DFT results

compound & case & functional & remark & common logarithm of the net per-site reaction rate in s⁻¹ at 150 °C, competition from other reactions ignored & common logarithm of the net per-site reaction rate in s⁻¹ at 250 °C, competition from other reactions ignored & common logarithm of the net per-site reaction rate in s⁻¹ at 350 °C, competition from other reactions ignored & common logarithm of the net per-site reaction rate in s⁻¹ at 450 °C, competition from other reactions ignored \\
\hline
alpha-cristobalite SiO$_{2}$(101) with 4.9 surface hydroxyls per nm² present as single silanols & reaction O-H* + Ru(PhEt)(Et-chd) → O-Ru(PhEt)(Et-chd·H)* (Ru(PhEt)(Et-chd) = (1-ethyl-1,4-cyclohexadiene)(ethylbenzene)ruthenium), 1.63 nm² cell, gas at 10 Pa & transition-state theory on optB88-vdW//r²SCAN+rVV10 & r2SCAN+rVV10 missed its lab check on sticking probabilities; a lower path may exist; the product can fall back, so it assumes a further step that takes 1 s & -7.9 & -9.4 & -10.4 & -11.1 \\